monoclinic Pd5Si3 [C2/c]; r2SCAN; absorptive part of the interband relative permittivity at 3 eV 11; absorptive part of the interband relative permittivity at 5 eV 6.9
ZnMnBr4 [R-3m]; r2SCAN+U+rVV10 shifted to the HSE06 gap; refractive index in the long-wavelength limit 1.99; high-frequency dielectric constant ε∞ 3.97; n(589 nm) 2.04; birefringence in the long-wavelength limit 0.047; birefringence at a wavelength of 589 nm 0.052; V-number 29
Sc4Ni3Ir [Pmmm]; r2SCAN; electron occupation of the 3d subshell per scandium atom 1.9; scandium 3d band centre (filled states only, Fermi level at zero) -2.40 eV; electron occupation of the 3d subshell per nickel atom 8.9; nickel 3d band centre (filled states only, Fermi level at zero) -2.05 eV; electron occupation of the 5d subshell per iridium atom 8.1; iridium 5d band centre (filled states only, Fermi level at zero) -3.16 eV
CoRhP [Pnma]; r2SCAN; mean atomic volume 11.6 Å³/atom